At the r²SCAN+rVV10 level, Pt(MeCp)Me3 adsorbed on bare Si(100), with buckled dimers (p(2×2)) (adsorbed without dissociation, 0.85/nm²) (remark: partly dissociated, with a bond stretched by over 18%; at best metastable, as a reacted form is lower in r2SCAN+rVV10) shows an adsorption-induced deformation energy of the surface of 0.49 eV, an adsorbate preparation energy of 4.15 eV, an adsorbate-surface interaction energy relative to the deformed fragments of -7.52 eV and a nonlocal dispersion component of E_ads of -0.61 eV.